Computed values

* SrGa2Sb2 in R-3m: r²SCAN+rVV10 states at the Fermi level 0.017 per eV per atom